Crystal & Symmetry & System & Theory & Remark & Result \\
\hline
TiMnSi$_{2}$ & P2$_{1}$ & uniaxially strained by -1% along [001] & PBEsol & - & longest distance from Mn to its first shell of neighbours 2.261 Å; mean transverse strain 0.308 % \\
Mn$_{2}$CoO$_{3}$ & Immm & - & PBEsol & - & longest distance from Mn to its first shell of neighbours 2.144 Å \\
BiMn$_{2}$VO$_{7}$ & Cm & (001) biaxial strain, ε = -2% & PBE & - & longest distance from Mn to its first shell of neighbours 2.196 Å; strain normal to the (001) plane 1.488 % \\
Li$_{4}$Nb$_{3}$Mn$_{3}$Te$_{2}$O$_{16}$ & Cm & uniaxially strained by -1.2% along [010] & r2SCAN & not the ground state & longest distance from Mn to its first shell of neighbours 2.242 Å; mean transverse strain 0.313 % \\
Mn2Fe2PtNi3 & Amm2 & +0.5% uniaxial strain along [100] & PBEsol & - & longest distance from Mn to its first shell of neighbours 2.659 Å; mean transverse strain -0.100 % \\
MnFePtNi & Pmm2 & (001) biaxial strain, ε = -0.5% & PBE & - & longest distance from Mn to its first shell of neighbours 2.820 Å; strain normal to the (001) plane 0.432 % \\
SrHfMn2Ga10 & Pmmm & +2.4% biaxial strain in the (001) plane & LDA & - & longest distance from Mn to its first shell of neighbours 2.489 Å; strain normal to the (001) plane -1.459 % \\
MnTe & P63/mmc & +1.5% shear strain between [0001] and [1-100] & PBEsol & doubtful & longest distance from Mn to its first shell of neighbours 3.120 Å \\